First-principles data

1. Si(111), with one H on each top Si atom, ordered monolayer of the alkyne C6H10 (Si-H* + R-C≡CH → Si-CH=CHR*, R = butyl), 3.13 molecules per nm², 2 per cell: rev-vdW-DF2 (remark: this kind of calculation missed its lab check; such tilts were far too large) avg. tail tilt vs. surface normal 77.5 degrees
2. clean tantalum (110) surface, ordered monolayer of the carboxylic acid C9H18O2 (R-COOH → RCOO* + ½ H2, R = octyl), molecular coverage 5.21 nm⁻², 2 per periodic cell: rev-vdW-DF2 (remark: this kind of calculation missed its lab check; such tilts were far too large; a carboxylate has bent over, and binds through its carbon too) avg. tail tilt vs. surface normal 29.5 degrees